DFT results

Within r2SCAN shifted to the HSE06 gap with spin–orbit coupling, BiGa$_{2}$AlB$_{4}$O$_{12}$ (C2) is found to have a direct optical absorption onset E$_{onset}$ at 1 μm⁻¹ of 4.40 eV, a calculated energy difference ΔE (absorption onset minus band gap) of 0.01 eV, a direct optical absorption onset E$_{onset}$ at 10 μm⁻¹ of 4.54 eV, a linear absorption coefficient (direct transitions, 589 nm) of 0.00 per μm and an ideal PCE at 0.5 μm absorber thickness (direct transitions only) of 0.0 %. Pd$_{3}$Mg$_{2}$Sb$_{2}$ (R3m) was studied in r²SCAN, where its interband ε$_{2}$ at 3 eV equals 11 and its interband ε$_{2}$ at 5 eV equals 6.8.